DFT results

Calculations on AuPd2Y5 (space group I4/mcm) with r2SCAN yield an electric field gradient Vzz at Pd of -6.41 ×10²¹ V/m², a (Vxx − Vyy)/Vzz at the Pd site of 0.01, an absolute value of the nuclear quadrupole coupling constant of palladium of 102 MHz and a frequency of the uppermost Pd NQR line of 30.7 MHz.
With r2SCAN, we obtain for CuPt4Fe3 (space group P4/mmm) (remark: metallic, and in good metals electrons carry most of the heat) a K/μ of 2.64, a longitudinal speed of sound of 4.62 km/s, a transverse sound velocity of 2.32 km/s, a vm of 2.60 km/s, a Debye characteristic temperature of 323 K and a minimum lattice contribution to the thermal conductivity of 0.90 W/m-K.
With HSE06, we obtain for Ce3NaK4Se8 (space group R-3m) a calculated band gap of 1.39 eV.
Calculations on NbSr2TlO6 (space group P2_1/c) with r2SCAN yield a calculated minimum direct band gap of 2.90 eV and a calculated band gap in the presence of spin-orbit coupling of 2.58 eV.
Calculations on Zn2Ag9Mg (space group P4/mmm) with r2SCAN yield an absorptive part of the interband relative permittivity at 0.5 eV of 50, an absorptive part of the interband relative permittivity at 0.75 eV of 16, an absorptive part of the interband relative permittivity at 1 eV of 6.7, an absorptive part of the interband relative permittivity at 1.25 eV of 3.7, an absorptive part of the interband relative permittivity at 1.5 eV of 2.3 and an absorptive part of the interband relative permittivity at 2 eV of 2.0.
Calculations on Zn11RhLa (space group C2/m) with r2SCAN (remark: metallic, and in good metals electrons carry most of the heat) yield a K/μ of 2.06, a longitudinal speed of sound of 4.49 km/s, a transverse sound velocity of 2.44 km/s, a vm of 2.72 km/s, a Debye characteristic temperature of 323 K and a minimum lattice contribution to the thermal conductivity of 0.83 W/m-K.
With r2SCAN+U, we obtain for RuCu3K2F12 (space group R-3m) a net magnetic moment μ of 0.17 Bohr magnetons per atom.
With r2SCAN, we obtain for Mg6LaSi2 (space group P4/mmm) a real permittivity ε′ at 633 nm of -9.4 and an imaginary part of the dielectric function at 633 nm of 29.
With r2SCAN, we obtain for Dy5B2O6F9 (space group C2/c) an elastic stiffness constant C44 of 75.9 GPa, an elastic stiffness constant C55 of 56.5 GPa, an elastic stiffness constant C66 of 64.5 GPa, an elastic stiffness constant C15 of 17.7 GPa, an elastic stiffness constant C25 of -8.9 GPa and an elastic stiffness constant C35 of -2.7 GPa.
With HSE06, we obtain for FeSrGe (space group P4/nmm) a calculated band gap of 0.21 eV.
With r2SCAN, we obtain for SnAlGa (space group F-43m) an enthalpy of formation of 0.14 eV/atom.
Calculations on green phase CuLu2BaO5 with r2SCAN yield an enthalpy of formation of -2.97 eV/atom.
With r2SCAN, we obtain for GdScV2O8 (space group I-4m2) an in-plane electron effective mass m*ab of 1.4 m_0 and an electron effective mass along c of 0.95 m_0.
With r2SCAN, we obtain for CaZrP2O8 (space group C2/m) a per-atom electron population of the occupied Zr(4d) states of 1.7, a band center ε_4d − E_VBM of occupied Zr states of -4.21 eV, a per-atom electron population of the occupied P(3p) states of 1.0, a band center ε_3p − E_VBM of occupied P states of -5.03 eV, a per-atom electron population of the occupied O(2p) states of 5.0 and a band center ε_2p − E_VBM of occupied O states of -2.80 eV.
With r2SCAN, we obtain for Rb2CoRh2S4 (space group Fmmm) an electron effective mass mn* (density of states) of 4.8 m_0, an effective density of states in the conduction band at room temperature of 2.6e+20 cm^-3, a CB1–CB2 separation within the CBM spin channel of 0.22 eV, an opposite-spin CB edge relative to the overall CB minimum of 0.36 eV, a hole effective mass of 1.7 m_0 and a valence band DOS mass of 1.4 m_0.
Calculations on BaAu2F12 (space group P-43m) with r2SCAN yield an enthalpy of formation of -1.68 eV/atom.
With r2SCAN, we obtain for ErNiGa (space group Pnma) an absolute value of the nuclear quadrupole coupling constant of gallium of 24.5 MHz and a frequency of the uppermost Ga NQR line of 12.2 MHz.
With r2SCAN, we obtain for RhCa3P2 (space group Pnma) a volume of 22.3 Å³ per atom.
With HSE06, we obtain for C8H9CuF8N4Sb (space group P4/nmm) a calculated band gap of 3.67 eV.
Calculations on Ir-193 Mossbauer data on IrFe8Nb3 (space group R3m) with r2SCAN yield an isomer shift at Ir nuclei with respect to a metallic Ir absorber of 0.39 mm/s.
Calculations on Nb2TiTe6 (space group C2/m) with HSE06 yield a calculated band gap of 0.00 eV.
With r2SCAN+U+rVV10 shifted to the HSE06 gap, we obtain for MnMo2O8 (space group P-1) an index of refraction at 589 nm for light polarized 52° from the c-axis of 2.21, an index of refraction at 589 nm along a principal axis tilted 42° from a of 2.42 and a principal refractive index at 589 nm (13° from b) of 2.54.
Calculations on C13H10NO2P (space group C2) with r2SCAN+rVV10 yield a mean Bader effective charge QB of C of -0.02 e, a mean Bader effective charge QB of H of 0.13 e, a mean Bader effective charge QB of P of 3.38 e, a mean Bader effective charge QB of O of -1.37 e and a mean Bader effective charge QB of N of -1.65 e.
With r2SCAN+rVV10, we obtain for GdSb (space group Fm-3m) (remark: metallic, and in good metals electrons carry most of the heat) a K/μ of 1.61, a longitudinal speed of sound of 3.89 km/s, a transverse sound velocity of 2.27 km/s, a vm of 2.52 km/s, a Debye characteristic temperature of 241 K and a minimum lattice contribution to the thermal conductivity of 0.48 W/m-K.
Calculations on CuMnFeO4 (space group P4122) with r2SCAN+U yield an effective hole mass parallel to the ab plane of 2.2 m_0 and a hole effective mass along the c axis of 1.9 m_0.
Calculations on ZnIrScY (space group F-43m) with r2SCAN yield an elastic stiffness constant C11 of 156 GPa, an elastic stiffness constant C12 of 89.0 GPa and an elastic stiffness constant C44 of 35.3 GPa.
With r2SCAN+rVV10, we obtain for TiBa2S4 (space group I4/mmm) a per-atom electron population of the occupied Ba(5p) states of 6.0, a band center ε_5p − E_VBM of occupied Ba states of -12.12 eV, a per-atom electron population of the occupied Ti(3d) states of 2.6, a per-atom electron population of the occupied S(3p) states of 5.1 and a band center ε_3p − E_VBM of occupied S states of -2.06 eV.
With r2SCAN, we obtain for InPd2Mg6 (space group Immm) a hyperbolic window width of 0.00 eV and an avg. Im ε_inter for λ from 800 to 2500 nm of 59.
Calculations on CsBiCuCl6 (space group C2) with r2SCAN+rVV10 yield an enthalpy of formation of -1.32 eV/atom.
With r2SCAN, we obtain for La2Pd6BSb (space group R-3m) a mean Bader effective charge QB of La of 1.62 e, a mean Bader effective charge QB of Pd of -0.53 e, a mean Bader effective charge QB of B of 0.21 e and a mean Bader effective charge QB of Sb of -0.31 e.
With r2SCAN, we obtain for Ag2Ni4Si7 (space group C2/m) a plasma energy of 3.99 eV, an rms electron group velocity at EF of 7.79 ×10⁵ m/s, an electrical resistivity times electron MFP of 25.5 ×10⁻¹⁶ Ω m², a lowest plasma frequency ωp of 2.51 eV, a highest plasma frequency ωp in any direction of 5.65 eV and a resistivity scaling figure of merit ρλ for the best axis of 13.0 ×10⁻¹⁶ Ω m².
With r2SCAN+U, we obtain for VCrMg6O8 (space group P4/mmm) a color coordinate L* of 31, an a* value of -2, a b* (CIELAB color) of -5 and a C* (CIELAB color) of 5.